DFT results

- Ca₄PCl₅ [C2/m, #12]: r2SCAN Debye temperature ΘD from the average sound velocity 286.6 K
- In₆Bi₃Te₂Se [C2/m, #12]: PET-MAD-S 1.6 (machine-learned potential) Debye temperature ΘD from the average sound velocity 189.2 K
- SrWS4 [I41/a]: PBEsol Debye temperature ΘD from the average sound velocity 186.0 K
- NbVAu2 [P4/mmm]: optPBE-vdW Debye temperature ΘD from the average sound velocity 260.3 K
- Ti-Ru-Al compound TiRuAl₂ [P4/mmm, #123]: PBEsol Debye temperature ΘD from the average sound velocity 522.0 K
- RbSnP (rubidium tin phosphide) [R3m, #160]: PBEsol Debye temperature ΘD from the average sound velocity 227.1 K
- Ba-Ag compound Ba₂Ag [R3̄m, #166]: PBEsol Debye temperature ΘD from the average sound velocity 95.84 K
- CsKBi₂O₅ (cesium potassium bismuth oxide) [P1, #1]: PBEsol Debye temperature ΘD from the average sound velocity 153.1 K
- Hf₂GaN (hafnium gallium nitride) [R3m, #160]: PBEsol Debye temperature ΘD from the average sound velocity 397.0 K
- Mg-Hf-Pt-Pd compound MgHfPtPd [F4̄3m, #216]: PBEsol Debye temperature ΘD from the average sound velocity 246.4 K
- Ni2AgZn [P4/mmm]: PBEsol Debye temperature ΘD from the average sound velocity 311.6 K
- LaLuIr4B4N2 [Cmmm]: PET-MAD-S 1.6 (machine-learned potential) Debye temperature ΘD from the average sound velocity 385.2 K
- InAlBAs₃ [P3m1, #156]: PBEsol Debye temperature ΘD from the average sound velocity 325.8 K
- W-Ru-Co compound WRuCo₂ [P4/mmm, #123]: BEEF-vdW Debye temperature ΘD from the average sound velocity 487.2 K
- Sc-Ga-Al compound Sc₂GaAl [Pmma, #51]: PBEsol Debye temperature ΘD from the average sound velocity 390.2 K
- Cd4SrO5 [I4/m]: PBEsol Debye temperature ΘD from the average sound velocity 368.1 K
- Pb₂ZnSnSe₄ (lead zinc tin selenide) [P2/m, #10]: PBEsol Debye temperature ΘD from the average sound velocity 200.3 K
- Mg₃ZnSe₄ (magnesium zinc selenide) [R3̄m, #166]: PBEsol Debye temperature ΘD from the average sound velocity 358.9 K
- Ru-Ir-Cu compound RuIr₂Cu [P4/mmm, #123]: PBEsol Debye temperature ΘD from the average sound velocity 441.1 K
- KBaSF [P4/nmm, #129]: PBEsol Debye temperature ΘD from the average sound velocity 228.6 K
- RbLiTlSb (rubidium lithium thallium antimonide) [R3m, #160]: AM05 Debye temperature ΘD from the average sound velocity 133.3 K
- Zn3InAlS6 [R3]: PBEsol Debye temperature ΘD from the average sound velocity 314.8 K
- Sc₂Ga₃N₅ (scandium gallium nitride) [Imm2, #44]: PBEsol Debye temperature ΘD from the average sound velocity 520.5 K
- Ba-Sc-Pd-Cd compound BaScPdCd [R3m, #160]: PBEsol Debye temperature ΘD from the average sound velocity 184.8 K